{"formula": "InPO4", "sg": "Pnma", "case": "+1.2% uniaxial strain along [010]", "xc": "PBEsol", "E_strain [meV atom⁻¹]": 0.591, "uniaxial stress σ (positive in tension) [GPa]": 1.554}
{"formula": "CoNi3Si8", "sg": "Pm-3m", "case": "-1.5% biaxial strain in the (111) plane", "xc": "PET-OMat-S (machine-learned potential)", "E_strain [meV atom⁻¹]": 4.085, "mean in-plane stress (negative in compression) [GPa]": -3.406}
{"formula": "AlB2", "sg": "P6/mmm", "case": "+2.25% biaxial strain in the (10-10) plane", "xc": "WC", "E_strain [meV atom⁻¹]": 12.04, "mean in-plane stress (negative in compression) [GPa]": 9.430}
{"formula": "Al2 B3 N2 P3", "sg": "Cm, No. 8", "case": "+3% [010] uniaxial strain", "xc": "MACE-MPA-0 (machine-learned potential)", "E_strain [meV atom⁻¹]": 4.590, "uniaxial stress σ (positive in tension) [GPa]": 4.053}
{"formula": "BiCuSeO", "sg": "P4/nmm", "case": "-2% biaxial strain in the (110) plane", "xc": "PET-OMat-S (machine-learned potential)", "E_strain [meV atom⁻¹]": 5.553, "mean in-plane stress (negative in compression) [GPa]": -2.639}
{"formula": "I1 Sc1 Se2 Sn1", "sg": "I-4m2, No. 119", "case": "+3% uniaxial deformation along [001], cell otherwise fixed", "xc": "revPBE", "E_strain [meV atom⁻¹]": 5.953, "uniaxial stress σ (positive in tension) [GPa]": 1.770}
{"formula": "zincblende zinc sulfide", "sg": "F-43m, No. 216", "case": "+2% uniaxial deformation along [111], cell otherwise fixed", "xc": "PW91", "E_strain [meV atom⁻¹]": 3.131, "uniaxial stress σ (positive in tension) [GPa]": 2.657}
{"formula": "chalcopyrite copper gallium diselenide", "sg": "I-42d, No. 122", "case": "(001) in-plane biaxial strain of +2.4%, no out-of-plane cell relaxation", "xc": "MACE-MPA-0 (machine-learned potential)", "E_strain [meV atom⁻¹]": 9.835, "mean in-plane stress (negative in compression) [GPa]": 2.729}
{"formula": "rutile (titanium dioxide)", "case": "-2.4% [001] uniaxial strain", "xc": "Buckingham (force field)", "E_strain [meV atom⁻¹]": 6.848, "uniaxial stress σ (positive in tension) [GPa]": -9.055}
{"formula": "ordered Sc0.75In0.25N", "sg": "R-3m, No. 166", "case": "+0.75% [1-100] uniaxial strain", "xc": "WC", "E_strain [meV atom⁻¹]": 0.730, "uniaxial stress σ (positive in tension) [GPa]": 2.668}
{"formula": "Co1 Ge1 Ni1 Si1", "sg": "P2_1, No. 4", "case": "-1% equibiaxial strain in (010)", "xc": "SevenNet-0 (machine-learned potential)", "E_strain [meV atom⁻¹]": 1.570, "mean in-plane stress (negative in compression) [GPa]": -2.127}
{"formula": "ordered Sn0.2Si0.3Ge0.5", "sg": "Cm, No. 8", "case": "-1.2% equibiaxial strain in (100)", "xc": "PET-OMAD-S (machine-learned potential)", "E_strain [meV atom⁻¹]": 2.693, "mean in-plane stress (negative in compression) [GPa]": -1.520}